Computed values

reaction Mo(N(CH<sub>3</sub>)<sub>2</sub>)4* → Mo(CH<sub>3</sub>NCH<sub>2</sub>)(N(CH<sub>3</sub>)<sub>2</sub>)3* + H* on Mo(110) precovered with 5.7 CH<sub>3</sub> per nm², surface cell area 1.75 nm² / harmonic transition-state theory on RPBE//rev-vdW-DF2 (remark: may be too fast, as any rise to the separated fragments isn't counted; the reactant is unbound in this method, so this means little) / log10 k<sub>fwd</sub> (s⁻¹) at 200 °C 9.2 / log10 k<sub>fwd</sub> (s⁻¹) at 300 °C 9.8 / log10 k<sub>fwd</sub> (s⁻¹) at 400 °C 10.2
one additional Cl atom incorporated in an amorphous W<sub>36</sub>Si<sub>14</sub>N<sub>50</sub> matrix, results from individual cells averaged / r2SCAN (remark: not checked against measurements; a cell of the glass isn't fully settled; a site's energy may be too low, if the glass itself settled; a most stable site has a host atom moved to another place, and a lower one may have been missed; a learned potential made the glass) / ΔZPE of the solution energy at the ground-state site, from gas-phase Cl<sub>2</sub> 0.03 eV
amorphous In-Ga-O with In:Ga = 3:1, O atom (bonded to 2 In and 1 Ga; 3.21 Å from the defect) at interstitial H (charge -1; as a hydroxyl; nearest metals Ga at 2.7 Å, Ga at 2.7 Å, In at 2.8 Å, In at 2.8 Å and Ga at 3.2 Å) / r2SCAN (remark: not checked against measurements; a learned potential made the glass; metals trap two of the electrons, and in HSE06 such forms are almost never as stable as charge +1; includes a lasting rearrangement of the glass; without the cell's charged background, about 0.2 eV higher per unit of positive charge; with the core hole its sign may differ) / initial-state contribution to the O 1s binding energy shift from the average over O atoms in the defect-free film -0.14 eV / O 1s binding energy shift in the initial-state approximation, relative to the same atom without the defect 0.11 eV
cubic NbC (space group Fm-3m, cubic), O hopping between interstitial positions, ground state O on a C site with the C atom pushed out, 1 bar O<sub>2</sub>, dilute limit, no compound formation / RPBE + harmonic transition-state theory on rescaled r²SCAN geometries and vibrations (remark: not checked against measurements; the defect's cell may have distorted, which slightly raises its energy; reaching this path from the most stable site may cost more) / common logarithm of the permeability coefficient in atoms per metre per second at 100 °C -25.9 / common logarithm of the permeability coefficient in atoms per metre per second at 400 °C -6.4 / common logarithm of the permeability coefficient in atoms per metre per second at 800 °C 2.7
amorphous In-Zn oxide (In:Zn = 2:1), In atom (with a share of the trapped electrons; neighbours O at 2.05, 2.17, 2.19 and 2.40 Å; nearest metal In at 2.94 Å; 1.55 Å from the defect) at an O vacancy (charge 0; the missing O was bonded to 2 In and 1 Zn; nearest metals In at 1.5 Å, In at 1.9 Å, Zn at 2.1 Å, Zn at 3.6 Å and In at 3.6 Å) / LAK ΔSCF on r²SCAN geometries (remark: not checked against measurements; a learned potential made the glass; includes a lasting rearrangement of the glass) / E<sub>B</sub>(In 3d) − ⟨E<sub>B</sub>(In 3d, defect-free film)⟩ -0.34 eV
rutile (TiO<sub>2</sub>), Ga–vacancy complex (Ga<sub>Ti</sub>–V<sub>O</sub>), charge 0, spin 1/2, about C1 symmetry, nucleus: Ti with 6 O at 1.86 to 2.03 Å, 2.83 Å from the atom with the most spin / DD-PBE0 on HSE06 geometries (remark: hardly checked against measurements for such a metal; the defect's images may have set the spin's place; much of the isotropic part may be the PAW potential's error; the orbital term is left out, and may be large) / A<sub>iso</sub>(⁴⁷Ti) 3.60 MHz
clean Cu<sub>2</sub>O(111) surface, S atom (bonded to H and C, and to Cu of the surface) of intact adsorbed EtSH, surface coverage 0.81 nm⁻² / r²SCAN ΔSCF on r²SCAN+rVV10 geometries (remark: not checked against measurements; another termination may be more stable; the surface is metastable, as it has a lower form) / initial-state part of the S 2p3/2 shift (relative to S bonded to H and C in gaseous EtSH) 2.47 eV
monoclinic HfO<sub>2</sub>, Nb–Si complex (Nb<sub>Hf</sub>–Si<sub>Hf</sub>), total magnetic moment 2 μB for q = -1 and 1 μB for q = -2, metastable configuration at q = -2 / DD-r²SCAN (remark: such values missed their lab check) / vertical photoionization energy for electron emission from charge state -2 1.50 eV
InGaZnO<sub>4</sub> (amorphous), H atom (neighbours Zn at 1.67 Å (which has 3 O), Zn at 1.70 Å (3 O); nearest O at 2.47 and 2.49 Å) at an O vacancy holding one H (charge 0; as H on metal; the missing O was bonded to 2 Ga and 2 Zn; nearest metals Zn at 1.7 Å, Zn at 2.0 Å, Ga at 2.2 Å, Ga at 2.4 Å and Zn at 3.4 Å) / LAK on r²SCAN geometries (remark: not checked against measurements; a learned potential made the glass; this form is never the stable one in HSE06) / Fermi contact term of the ¹H hyperfine interaction 11.4 MHz / ¹H hyperfine interaction along the principal axis of weakest coupling 10.0 MHz / A<sub>mid</sub>(¹H) (hyperfine principal value of intermediate magnitude) 10.8 MHz / ¹H hyperfine interaction along the principal axis of strongest coupling 13.5 MHz
Mg at the Σ5 (210)[001] symmetric tilt grain boundary in fcc Al, substituting for Al, 5.61 solute atoms per nm² / r²SCAN + Landauer transport (remark: this method missed its lab check on pure metals' clean boundaries; may not be converged) / solute-induced increase in specific grain boundary resistance 0.263 fΩ m² / area-normalized resistance 0.699 fΩ m² / average probability of electron reflection 49.7 % / Landauer conductance divided by cross-sectional area 0.7103 ×10¹⁵ S/m²
zinc blende GaN co-doped with 8.33% Be and 8.33% Ge on the cation sites, fully relaxed Ga<sub>40</sub>Be<sub>4</sub>Ge<sub>4</sub>N<sub>48</sub> supercell, one special quasi-random structure / r2SCAN (remark: the same calculation in HSE06 missed its lab check) / theoretical bandgap (counting any defect levels) 2.23 eV
4H-SiC, B–Mg complex (B<sub>Si</sub>–Mg<sub>Si</sub>), kk configuration on the Si sublattice in 4H, 0 charge state, total spin 3/2, near-C1 symmetry / PBEsol on HSE06 geometries (remark: the ground state is unsure) / spin population summed over all B atoms 0.02 electrons / spin population summed over all C atoms 2.64 electrons / spin population summed over all Mg atoms 0.13 electrons / spin population summed over all Si atoms 0.21 electrons
amorphous In-Ga-Zn oxide (In:Ga:Zn = 1:3:2), nearest metal to an H on metal at an O vacancy holding one H (charge +1) / LAK ΔSCF on r²SCAN geometries (remark: not checked against measurements; a learned potential made the glass; without the cell's charged background, about 0.2 eV higher per unit of positive charge; some sites include a lasting rearrangement of the glass) / Ga 2p ⟨ΔE<sub>b</sub>⟩ over 18 Ga sites (zero at the mean Ga binding energy of the film without defects) 0.34 eV / Ga 2p XPS binding-energy shift from the element's average in the defect-free film (lowest of 18 sites occupied by Ga) -0.04 eV / Ga 2p core-level binding energy shift relative to the Ga average in the defect-free film (maximum over 18 sites where the atom is Ga) 0.80 eV / Ga 2p core-level shift (CLS) from the mean Ga 2p binding energy of the defect-free film, averaged over the 14 sites with 3 O and 1 H nearest neighbours 0.34 eV
amorphous In-Zn-O with In:Zn = 5:1, Zn atom (bonded to 5 O at 1.99 to 2.39 Å), defect-free, melt-quenched sample 4 / LAK on r²SCAN geometries (remark: such values missed their lab check; a learned potential made the glass; the sign means little, as η is near 1) / nuclear quadrupole coupling constant C_Q of ⁶⁷Zn 17.1 MHz
8-formula-unit CaTiO<sub>3</sub> perovskite supercell with 1 Bi substituted for Ca and 1 Sc for Ti, one SQS realization, zero-stress geometry, s.g. P1, a ≤ b ≤ c in pseudocubic notation / PBEsol on r²SCAN+rVV10 geometries (remark: this method missed its lab check) / clamped-ion permittivity ε<sub>∞</sub>,a 6.08 / high-frequency dielectric constant along b 6.06 / ε<sub>∞</sub> along c 6.09
clean AlN(10-10) surface, Cl atom (in Cl2HSi; bonded to Si) of reacted SiHCl3 (split into Cl2HSi (on Al and N) and Cl (on Al)), surface coverage 1.08 nm⁻² / PBEsol ΔSCF on r²SCAN+rVV10 geometries (remark: its lab check passed, but had no case like this; other products may be lower) / E<sub>B</sub>(Cl 2p3/2) (adsorbate-free surface E<sub>vac</sub> = 0, calibrated to one experimental line) 204.80 eV
zinc-blende SiGe (space group F-43m), Sb on Si's site next to a vacancy of Si, an ordered alloy, net spin 0 μB at charge +1 and 1 μB at charge 0 / HISS + one-dimensional multiphonon theory with HSE06 coupling (remark: the same atoms are lower as another defect; a lower electronic state was found; the spin is unsure; from an extrapolated curve; such values missed their lab check badly, and real capture can be far faster) / direct multiphonon hole capture cross-section at 300 K, charge state 0 1.9e-16 cm²
c-[CH(O)CHCHCH<sub>2</sub>CHCH]* + O* → c-[CH(O)CHCHCHCHCH]* + OH* on Ir(100) / harmonic transition-state theory on optB88-vdW//rev-vdW-DF2 (remark: the same calculation in rev-vdW-DF2 missed its lab check on barriers) / log₁₀(k<sub>1</sub>/s⁻¹), forward step, per site with θ = 1 for each adsorbed reactant, T = 200 °C 3.8 / log₁₀(k<sub>1</sub>/s⁻¹), forward step, per site with θ = 1 for each adsorbed reactant, T = 300 °C 5.5 / log₁₀(k<sub>1</sub>/s⁻¹), forward step, per site with θ = 1 for each adsorbed reactant, T = 400 °C 6.7 / log10(k<sub>rev</sub>/s⁻¹) at 300 °C, per site at unit coverages 2.0
V_O near the interface of nitrided SiO<sub>2</sub> on Si(110), a-SiO<sub>2</sub> side, 3.4 Å from interface 1, site with 2 Si nearest neighbors / HSE06 (remark: one site in one model) / net spin magnetic moment in charge state 0 0.00 Bohr magnetons / minimum Si–Si distance across the vacancy (q = 0) 2.50 Å
amorphous oxide with a metal composition of In:Ga:Zn = 3:1:1, O atom (bonded to 3 In and 1 Ga; 2.56 Å from the defect) at interstitial H (charge -1; as a hydroxyl; nearest metals In at 2.6 Å, Zn at 2.8 Å, In at 2.8 Å, In at 2.9 Å and In at 3.0 Å) / r2SCAN (remark: such values missed their lab check; a learned potential made the glass; it may ionize in a larger cell; metals trap two of the electrons, and in HSE06 such forms are almost never as stable as charge +1; includes a lasting rearrangement of the glass; the sign means little, as η is near 1) / nuclear quadrupole coupling constant C_Q of ¹⁷O -1.43 MHz / quadrupolar asymmetry parameter η<sub>Q</sub> 0.90
MgO(111) with a bridging OH density of 13.1 nm⁻², band of the rock of CH3 bonded to N (mixed with the antisymmetric N-C stretch of CH3 bonded to N; the 3rd highest in wavenumber of 3 such; 6 modes per cell) at the reacting site after the step O-H* + Hf(NMe2)4 → O-Hf(NMe2)3* + HNMe2, cell area 0.9 nm² / r²SCAN+rVV10 (remark: such values missed their lab check in r2SCAN+rVV10; the product may have lower forms) / ω<sub>harm</sub> (lowest mode of the band) 1071 1/cm / highest harmonic frequency in the band 1107 1/cm
bare β-Mo<sub>2</sub>N-type tetragonal W<sub>2</sub>N(001), ordered monolayer of the phosphonic acid C4H11O3P (R-PO(OH)2 → RPO3H* + ½ H2, R = butyl), areal density 3.64 nm⁻², 2-molecule supercell / BEEF-vdW on rev-vdW-DF2 geometries (remark: not checked against measurements; the uncoated surface has a lower, rebuilt form) / SAM formation energy per molecule vs the unfunctionalized surface and gas-phase precursor (negative if exothermic) -3.26 eV
reaction Al(dmap)Cl* → AlCl* + dmap* on Al-terminated NiAl(100), dmap: 1-dimethylamino-2-propoxide / harmonic transition-state theory on optB88-vdW//rev-vdW-DF2 (remark: the same calculation in rev-vdW-DF2 missed its lab check on barriers; DFT didn't follow the whole path) / log10 k<sub>fwd</sub> (s⁻¹) at 200 °C 6.0 / log10 k<sub>fwd</sub> (s⁻¹) at 300 °C 7.2 / log10 k<sub>fwd</sub> (s⁻¹) at 400 °C 8.1 / log10(k<sub>rev</sub>/s⁻¹) at 300 °C, per site at unit coverages 5.0
Si(111), with one H on each top Si atom, then modified (added HCl: 3.5 per nm²), recoil ejection of SiH3 from the surface, kick along the outward normal to the group SiH3 as a whole, which has 1 Si-Si bond to the surface and whose Si lies 0.89 Å below the highest atom, 1.15 nm² cell at 0 K / r²SCAN+rVV10 on r²SCAN geometries (remark: the same calculation in r2SCAN missed its lab check on differences between elements' cohesive energies) / frozen-fragment dissociation energy for loss of neutral SiH<sub>3</sub> 3.19 eV